Calculated properties

r2SCAN on HSE06 geometries predicts that a defect pair of interstitial carbon and substitutional germanium in Si-I (charge -1, spin 1/2, about Cs symmetry, nucleus: Si with 4 Si at 2.32 to 2.36 Å, 3.69 Å from the atom with the most spin, mean of 2 alike) (remark: the isotropic part lacks core polarization) has an isotropic ²⁹Si hyperfine coupling a of -21.2 MHz and an axial ²⁹Si hyperfine coupling b (A∥ = a + 2b) of -2.69 MHz.
PBEsol on HSE06 geometries predicts that a defect pair of a silicon vacancy and phosphorus at the silicon position in 4H-SiC [P6₃mc] (4H polytype, charge -2, spin 1/2, on the hexagonal site of Si and the quasi-cubic site of Si, about C1 symmetry, nucleus: Si with 4 C at 1.83 to 1.91 Å, 1.83 Å from the atom with the most spin, the lower in isotropic coupling's size of 2 such) (remark: the isotropic part lacks core polarization) has an isotropic ²⁹Si hyperfine coupling a of 20.1 MHz and an axial ²⁹Si hyperfine coupling b (A∥ = a + 2b) of 0.28 MHz.
PBEsol on HSE06 geometries gives Ge on Si's site next to a vacancy of Si in beta-Si3N4 [P63/m] (charge -1, spin 1/2, about C1 symmetry, nucleus: Si with 4 N at 1.69 to 1.74 Å, 1.69 Å from the atom with the most spin) (remark: the isotropic part lacks core polarization) an isotropic ²⁹Si hyperfine coupling a of 17.3 MHz and an axial ²⁹Si hyperfine coupling b (A∥ = a + 2b) of -2.07 MHz.
r2SCAN on HSE06 geometries predicts that Si on Zn's site next to a vacancy of Zn in wurtzite ZnO [P63mc] (charge +1, spin 1/2, about C1 symmetry, nucleus: Si with 4 O at 1.62 to 1.67 Å, part of the defect, 5.28 Å from the atom with the most spin) (remark: the isotropic part lacks core polarization) has an isotropic ²⁹Si hyperfine coupling a of 0.16 MHz and an axial ²⁹Si hyperfine coupling b (A∥ = a + 2b) of -0.07 MHz.
hybrid DFT (HSE06) gives a defect pair of a silicon vacancy and fluorine at the oxygen position in orthorhombic Si₂N₂O [Cmc2₁] (charge -1, spin 1, about C1 symmetry, nucleus: Si with 1 O at 1.62 Å and 3 N at 1.69 to 1.74 Å, 3.41 Å from the atom with the most spin) (remark: the isotropic part lacks core polarization) an isotropic ²⁹Si hyperfine coupling a of 17.2 MHz and an axial ²⁹Si hyperfine coupling b (A∥ = a + 2b) of -0.93 MHz.
hybrid DFT (HSE06) predicts that a defect pair of gallium at the silicon position and carbon at the oxygen position in alpha-quartz SiO₂ (charge 0, spin 1/2, about C1 symmetry, nucleus: Si with 4 O at 1.61 to 1.64 Å, 2.91 Å from the atom with the most spin) (remark: the isotropic part lacks core polarization) has an isotropic ²⁹Si hyperfine coupling a of -15.6 MHz and an axial ²⁹Si hyperfine coupling b (A∥ = a + 2b) of -2.34 MHz.
hybrid DFT (HSE06) predicts that a defect pair of a silicon vacancy and carbon at the silicon position in zinc-blende SiGe (an ordered alloy, charge -1, spin 1/2, about Cs symmetry, nucleus: Si with 4 Ge at 2.39 to 2.45 Å, 2.42 Å from the atom with the most spin, mean of 2 alike) (remark: the ground state is unsure; may be spin-contaminated; the isotropic part lacks core polarization) has an isotropic ²⁹Si hyperfine coupling a of -23.4 MHz and an axial ²⁹Si hyperfine coupling b (A∥ = a + 2b) of -4.75 MHz.